{"compound": "MgCd2HgSSe3", "space_group": "#6", "method": "BEEF-vdW", "heat of formation [eV per atom]": -0.7}